With r2SCAN+rVV10 with HSE06 band edges, we obtain for an interstitial Pd atom in 2H-WSe2 (under the most favourable growth conditions for the dopant, Δμ_Pd = -0.07 eV relative to the elemental phase) (remark: a lower state may be missing; not checked against measurements) a formation energy (charge 0, Fermi level at VBM) of 1.68 eV and a formation energy for E_F in the middle of the band gap of 1.68 eV. With r2SCAN with HSE06 band edges, we obtain for a substitutional As impurity at the Si site in α-Si3N4 (Wyckoff position 6c, coordinated by 4 N at an average distance of 1.74 Å, most favourable growth conditions, Δμ_As = 0 eV and Δμ_Si = -1.6 eV relative to the elemental phases) (remark: an unsure finite-size correction; not checked against measurements) a formation energy (charge -3, Fermi level at VBM) of 18.13 eV. With r2SCAN with HSE06 band edges, we obtain for Ni on Ti's site in tetragonal BaTiO3 in P4mm (in the growth that favours it most, with chemical potentials relative to the elements of -1 eV for Ni and -8.26 eV for Ti) (remark: the perfect host is probably unstable at 0 K; not checked against measurements) a formation energy (charge 0, Fermi level at VBM) of 1.51 eV, a formation energy (charge -1, Fermi level at VBM) of 2.51 eV, a formation energy (charge -2, Fermi level at VBM) of 3.47 eV and a formation energy for E_F in the middle of the band gap of 0.16 eV. Calculations on Na on a lattice site in diamond cubic Si (dopant-favourable growth limit, (Δμ_Na, Δμ_Si) = (-0.14, 0) eV with respect to the elements) with r2SCAN with HSE06 band edges (remark: an unsure finite-size correction; not checked against measurements) yield a formation energy (charge -3, Fermi level at VBM) of 8.01 eV. With r2SCAN with HSE06 band edges, we obtain for an interstitial Au atom in Ge-I (under the most favourable growth conditions for the dopant, Δμ_Au = 0 eV relative to the elemental phase) (remark: an unsure finite-size correction; a lower state may be missing; the guest may have taken a host atom's site; not checked against measurements) a formation energy (charge -1, Fermi level at VBM) of 3.58 eV. Calculations on a substitutional As impurity at the Pb site in tetragonal PbTiO3 in #99 (dopant-favourable growth limit, (Δμ_As, Δμ_Pb) = (0, -0.43) eV with respect to the elements) with r2SCAN with HSE06 band edges (remark: not checked against measurements) yield a formation energy (charge +1, Fermi level at VBM) of -0.92 eV, a formation energy (charge 0, Fermi level at VBM) of 1.94 eV, a formation energy (charge -1, Fermi level at VBM) of 5.31 eV and a formation energy for E_F in the middle of the band gap of 0.61 eV. Calculations on an interstitial Ta atom in zinc-blende ZnSe in #216 (under the most favourable growth conditions for the dopant, Δμ_Ta = -0.06 eV relative to the elemental phase) with r2SCAN with HSE06 band edges (remark: a lower state may be missing; not checked against measurements) yield a formation energy (charge +2, Fermi level at VBM) of 1.25 eV, a formation energy (charge +1, Fermi level at VBM) of 3.18 eV and a formation energy for E_F in the middle of the band gap of 3.67 eV. With r2SCAN with HSE06 band edges + a polaron self-interaction correction, we obtain for a substitutional Na impurity at the Sc site in ordered Sc0.125Al0.875N in #8 (alloy with ordered site occupancies, growth conditions best suited to forming the defect, μ_Na − μ_Na(elemental) = 0 eV, μ_Sc − μ_Sc(elemental) = -3.33 eV) (remark: the host itself is unstable; the chemical potentials are unsure; not checked against measurements) a formation energy (charge -1, Fermi level at VBM) of 5.61 eV. Calculations on an interstitial Al atom in B-Ta2O5 in #15 (under the most favourable growth conditions for the dopant, Δμ_Al = -2 eV relative to the elemental phase) with r2SCAN with HSE06 band edges (remark: a lower state may be missing; not checked against measurements) yield a formation energy (charge +3, Fermi level at VBM) of -10.73 eV and a formation energy for E_F in the middle of the band gap of -3.62 eV. With r2SCAN+rVV10 with HSE06 band edges, we obtain for a substitutional Sn impurity at the Se site in alpha-GeSe (dopant-favourable growth limit, (Δμ_Sn, Δμ_Se) = (-0.51, -0.45) eV with respect to the elements) (remark: not checked against measurements) a formation energy (charge 0, Fermi level at VBM) of 2.22 eV, a formation energy (charge -1, Fermi level at VBM) of 2.96 eV, a formation energy (charge -2, Fermi level at VBM) of 3.76 eV and a formation energy for E_F in the middle of the band gap of 2.22 eV. With HSE06 hybrid DFT, we obtain for interstitial F in monoclinic HfO2 in P21/c (with the pure elements as reservoirs) (remark: a lower state may be missing; the guest may have taken a host atom's site; not checked against measurements) a formation energy (charge +1, Fermi level at VBM) of -1.96 eV. Calculations on an interstitial Al atom in 2H-WS2 (under the most favourable growth conditions for the dopant, Δμ_Al = -1.09 eV relative to the elemental phase) with r2SCAN+rVV10 with HSE06 band edges + a hydrogenic model with r2SCAN's band mass (remark: a lower state may be missing; not checked against measurements) yield a formation energy (charge 0, Fermi level at VBM) of 3.90 eV. With r2SCAN with HSE06 band edges, we obtain for a substitutional Fe impurity at the Zr site in monoclinic ZrO2 in #14 (dopant-favourable growth limit, (Δμ_Fe, Δμ_Zr) = (-2.59, -9.04) eV with respect to the elements) (remark: not converged with the cell's size; not checked against measurements) a formation energy (charge -3, Fermi level at VBM) of 12.41 eV. Calculations on interstitial Ta in cubic BAs in F-43m (in the growth that favours it most, with chemical potentials relative to the elements of -1.83 eV for Ta) with r2SCAN with HSE06 band edges (remark: a lower state may be missing; the defect may not keep this charge in a larger cell; an unsure finite-size correction; not checked against measurements) yield a formation energy (charge +3, Fermi level at VBM) of 7.26 eV. Calculations on a substitutional Ga impurity at the Dy site in cubic Dy2O3 (8a site, 6-fold coordinated by O, average neighbour distance 2.28 Å, at the chemical potentials giving the lowest formation energy, μ_Ga = -3.89 eV and μ_Dy = -7.83 eV referenced to the elements) with r2SCAN with HSE06 band edges + a polaron self-interaction correction (remark: the guest's 4f shell is frozen; not checked against measurements) yield a formation energy (charge +1, Fermi level at VBM) of 0.48 eV. With r2SCAN with HSE06 band edges + a hydrogenic model with r2SCAN's band mass, we obtain for a substitutional Ga impurity at the Si site in ordered Ge0.25Si0.75 in #115 (ordered alloy, 2g site coordinated by 2 Si and 2 Ge (mean distance 2.38 Å), growth conditions minimizing the formation energy, μ_Ga = 0 eV and μ_Si = 0 eV referenced to the elemental phases) (remark: not checked against measurements) a formation energy (charge 0, Fermi level at VBM) of 0.78 eV. Calculations on a substitutional Sn impurity at the Mo site in molybdenite (MoS2) in #194 (dopant-favourable growth limit, (Δμ_Sn, Δμ_Mo) = (-0.52, -1.93) eV with respect to the elements) with r2SCAN+rVV10 with HSE06 band edges (remark: not checked against measurements) yield a formation energy (charge +1, Fermi level at VBM) of 3.85 eV, a formation energy (charge 0, Fermi level at VBM) of 3.84 eV, a formation energy (charge -1, Fermi level at VBM) of 4.25 eV, a formation energy (charge -2, Fermi level at VBM) of 5.21 eV and a formation energy for E_F in the middle of the band gap of 3.51 eV. With r2SCAN+rVV10 with HSE06 band edges, we obtain for an interstitial P atom in monoclinic As2Se3 (under the most favourable growth conditions for the dopant, Δμ_P = 0 eV relative to the elemental phase) (remark: a lower state may be missing; not checked against measurements) a formation energy (charge +3, Fermi level at VBM) of 0.08 eV, a formation energy (charge +2, Fermi level at VBM) of 0.69 eV, a formation energy (charge +1, Fermi level at VBM) of 0.91 eV, a formation energy (charge 0, Fermi level at VBM) of 1.62 eV, a formation energy (charge -1, Fermi level at VBM) of 2.48 eV and a formation energy (charge -2, Fermi level at VBM) of 4.60 eV. Calculations on a substitutional As impurity at the Be site in wurtzite BeO in #186 (using elemental reference phases for the atomic chemical potentials) with HSE06 hybrid DFT (remark: not checked against measurements) yield a formation energy (charge -3, Fermi level at VBM) of 30.78 eV. With r2SCAN with HSE06 band edges + a hydrogenic model with r2SCAN's band mass, we obtain for a substitutional Se impurity at the N site in wurtzite GaN in #186 (dopant-favourable growth limit, (Δμ_Se, Δμ_N) = (-1.11, -1.03) eV with respect to the elements) (remark: not converged with the cell's size; not checked against measurements) a formation energy (charge 0, Fermi level at VBM) of 3.47 eV. Calculations on a substitutional C impurity at the B site in c-BN (dopant-favourable growth limit, (Δμ_C, Δμ_B) = (0, -1.6) eV with respect to the elements) with r2SCAN with HSE06 band edges (remark: not checked against measurements) yield a formation energy (charge +1, Fermi level at VBM) of 0.02 eV, a formation energy (charge 0, Fermi level at VBM) of 5.24 eV, a formation energy (charge -1, Fermi level at VBM) of 10.50 eV and a formation energy for E_F in the middle of the band gap of 2.92 eV. With r2SCAN with HSE06 band edges, we obtain for an interstitial B atom in rhombohedral YOF (under the most favourable growth conditions for the dopant, Δμ_B = -0.1 eV relative to the elemental phase) (remark: a lower state may be missing; an unsure finite-size correction; not checked against measurements) a formation energy (charge +3, Fermi level at VBM) of -7.86 eV and a formation energy for E_F in the middle of the band gap of 2.10 eV. With r2SCAN+rVV10 with HSE06 band edges, we obtain for Si on Se's site in 2H-MoSe2 in P63/mmc (in the growth that favours it most, with chemical potentials relative to the elements of -0.59 eV for Si and -0.98 eV for Se) (remark: the defect may not keep this charge in a larger cell; not checked against measurements) a formation energy (charge -2, Fermi level at VBM) of 4.68 eV. Calculations on an interstitial Cl atom in CdI2-type HfS2 (under the most favourable growth conditions for the dopant, Δμ_Cl = -1.43 eV relative to the elemental phase) with r2SCAN+rVV10 with HSE06 band edges (remark: a lower state may be missing; not converged with the cell's size; not checked against measurements) yield a formation energy (charge -1, Fermi level at VBM) of 3.85 eV. Calculations on an interstitial N atom in α-GeTe in #160 (under the most favourable growth conditions for the dopant, Δμ_N = -1.03 eV relative to the elemental phase) with r2SCAN+rVV10 with HSE06 band edges + a hydrogenic model with r2SCAN's band mass (remark: a lower state may be missing; not checked against measurements) yield a formation energy (charge 0, Fermi level at VBM) of 3.00 eV. With r2SCAN with HSE06 band edges, we obtain for W on a lattice site in C in #227 (dopant-favourable growth limit, (Δμ_W, Δμ_C) = (-0.46, 0.12) eV with respect to the elements) (remark: not converged with the cell's size; not checked against measurements) a formation energy (charge +1, Fermi level at VBM) of 12.75 eV, a formation energy (charge 0, Fermi level at VBM) of 14.11 eV, a formation energy (charge -1, Fermi level at VBM) of 18.44 eV, a formation energy (charge -2, Fermi level at VBM) of 24.13 eV and a formation energy for E_F in the middle of the band gap of 14.11 eV. Calculations on a substitutional Se impurity at the Si site in FeSi-type RuSi in #198 (dopant-favourable growth limit, (Δμ_Se, Δμ_Si) = (-0.78, -1.32) eV with respect to the elements) with r2SCAN with HSE06 band edges (remark: an unsure finite-size correction; not checked against measurements) yield a formation energy (charge +2, Fermi level at VBM) of 1.31 eV and a formation energy for E_F in the middle of the band gap of 2.05 eV. With r2SCAN with HSE06 band edges, we obtain for an interstitial Ru atom in w-AlN (under the most favourable growth conditions for the dopant, Δμ_Ru = 0 eV relative to the elemental phase) (remark: a lower state may be missing; an unsure finite-size correction; not checked against measurements) a formation energy (charge +4, Fermi level at VBM) of 2.08 eV, a formation energy (charge +3, Fermi level at VBM) of 1.56 eV, a formation energy (charge +2, Fermi level at VBM) of 2.27 eV and a formation energy for E_F in the middle of the band gap of 7.87 eV. Calculations on a substitutional F impurity at the As site in zinc-blende InAs in #216 (dopant-favourable growth limit, (Δμ_F, Δμ_As) = (-3.79, -0.72) eV with respect to the elements) with r2SCAN+rVV10 with HSE06 band edges (remark: not checked against measurements) yield a formation energy (charge 0, Fermi level at VBM) of 1.53 eV. With r2SCAN with HSE06 band edges, we obtain for a substitutional Al impurity at the Ge site in zinc-blende Ge0.5Si0.5 in #216 (dopant-favourable growth limit, (Δμ_Al, Δμ_Ge) = (0, 0) eV with respect to the elements) (remark: not checked against measurements) a formation energy (charge -1, Fermi level at VBM) of 1.06 eV and a formation energy for E_F in the middle of the band gap of 0.51 eV. With r2SCAN with HSE06 band edges, we obtain for Ti on Ge's site in α-quartz GeO2 in P3121 (in the growth that favours it most, with chemical potentials relative to the elements of -4.72 eV for Ti and 0 eV for Ge) (remark: not checked against measurements) a formation energy (charge 0, Fermi level at VBM) of 0.45 eV and a formation energy for E_F in the middle of the band gap of 0.45 eV. Calculations on an interstitial Cr atom in MgO in #225 (using elemental reference phases for the atomic chemical potentials) with HSE06 hybrid DFT (remark: a lower state may be missing; the guest may have taken a host atom's site; a hybrid suits this metal reservoir poorly; not checked against measurements) yield a formation energy (charge +3, Fermi level at VBM) of -1.40 eV.